DFT results

| crystal | space group | case | method | remark | result | measured |
|---|---|---|---|---|---|---|
| Pd₃Au₄ intermetallic | Immm | - | HSE06 | doubtful: it includes the strain energy of another functional's geometry | E_form -0.1 eV/atom | - |
| Ba₃V₂O₈ (barium vanadium oxide) | R3̄m | As_{O} (5-fold site), 1-in-16 replacement | PBEsol | - | energy of substitution 6.6 eV | - |
| HfTaS2Se2 | C2/m | - | rVV10 | - | frequency of the lowest Γ-point optical mode (negative values denote imaginary frequencies) 65.76 cm⁻¹ | - |
| ZrNbTe₄ (zirconium niobium telluride) | C2/m | neutral Zr_{Nb}, 36-atom simulation cell, with respect to the elemental phases | HSE06+D3(BJ) | doubtful: it includes the strain energy of another functional's geometry | E_form -2.0 eV | - |
| TaNbW₄ intermetallic | P3̄m1 | (101̄0) surface plane, film thickness 11.7 Å | r2SCAN | - | work function φ 4.2 eV | - |
| SnTe₂ (tin telluride) | P3̄m1 | (0001) surface plane, film thickness 22.8 Å | MS-PBEl | - | N(E) within ~0.2 eV of EF 0.541 states/eV per atom | - |
| chalcopyrite AgGaSe₂ | I4̄2d | - | rev-vdW-DF2 | - | calculated width of the largest electronic gap close to EF 0.272 eV; calculated energy gap between occupied and unoccupied states 0.272 eV | band gap 1.83 eV (direct) |
| Hf₅Co₄Pd intermetallic | P4/mmm | neutral Pd_{Hf} (site 1 of 3), 40-site supercell | r²SCAN+rVV10 | - | N(E) within ~0.4 eV of EF 0.606 states/eV per atom; degree of spin polarisation around EF 19.47 %; largest single-site spin moment (m_max) 1.456 Bohr magnetons | - |
| HfTiCo₂Cu₂Al₂ | P4̄m2 | neutral V_{Al} (8-fold site), 32-site supercell | PBEsol | - | N(E) within ~0.4 eV of EF 0.729 states/eV per atom | - |
| SrRh₂Ga₂ intermetallic | I4/mmm | (100) surface plane, film thickness 6.5 Å | r2SCAN | - | N(E) within ~0.2 eV of EF 0.324 states/eV per atom | - |
| Co₂B (cobalt boride) | I4/mcm | Mn_{Co}, 1-in-16 replacement | r2SCAN | doubtful | energy of substitution -0.4 eV | - |
| TaW₂MoGe₈ (tantalum tungsten molybdenum germanide) | Pm | neutral V_{Ge} (site 5 of 8), 24-site supercell | PBEsol | - | average outward relaxation of the first-neighbor shell around the defect -0.057 Å; largest displacement magnitude among host-lattice atoms 0.272 Å | - |
| Lu₅Ir₂ intermetallic | C2/c | (001) surface plane, film thickness 10.4 Å | r2SCAN | - | surface energy 1.4 J m-2 | - |
| sulphotsumoite (Bi₃Te₂S) | - | W_{Bi} (next to 3 S), W doping level: 16.7% | r²SCAN+rVV10 | - | net μ_spin per cell 3 Bohr magnetons; largest single-site spin moment (m_max) 2.185 Bohr magnetons | - |
| Y8Cu5AuZn2 | I4/mmm | - | HSE06 | doubtful: it includes the strain energy of another functional's geometry | E_form -0.4 eV/atom | - |
| LuBiO₃ (lutetium bismuth oxide) | Pnma | (100) surface plane, film thickness 9.1 Å | HISS+SOC | - | calculated electronic band gap 3.4 eV | - |
| Pt₄NiCu₁₁ intermetallic | Fmmm | Mg_{Cu} (site 5 of 5), 1-in-22 replacement | r2SCAN | - | a-axis length 7.389 Å; cell length b 7.364 Å; c lattice constant 14.77 Å; mean dopant–neighbour distance over the 12 closest atoms 2.651 Å; relative change in mean atomic volume 1.045 % | - |
| TaWGe (tantalum tungsten germanide) | P31m | Mo_{Ta}, 1-in-9 replacement | r²SCAN+SOC | doubtful: it includes the strain energy of another functional's geometry | energy of substitution 1.0 eV | - |
| Mg₂Cd₃Se₃Te₂(112̄0) | R3m | film thickness 8.8 Å | HISS | - | VBM depth below vacuum 6.4 eV | - |
| Ru₃Pt₂Ni intermetallic | P3m1 | (112̄0) surface plane, film thickness 5.4 Å | r2SCAN | - | N(E) within ~0.2 eV of EF 1.507 states/eV per atom | - |
| ScRu₂P₂ (scandium ruthenium phosphide) | I4/mmm | (100) surface plane, film thickness 4.0 Å | HISS | - | N(E) within ~0.2 eV of EF 0.581 states/eV per atom | - |
| Ag8In2Sn | C2/m | - | PBEsol | - | E_form 0.0 eV/atom | - |
| Ta₄Mo₂RuCo intermetallic | R3̄m | W_{Mo}, 1-in-8 replacement | r2SCAN | - | N(E) within ~0.4 eV of EF 0.400 states/eV per atom; degree of spin polarisation around EF 25.87 %; net μ_spin per cell 5.067 Bohr magnetons; largest single-site spin moment (m_max) 1.543 Bohr magnetons | - |
| Cu₃HgCo₄S₈ (copper mercury cobalt sulfide) | R3̄m | - | PBEsol | - | calculated electronic band gap 0.0 eV | - |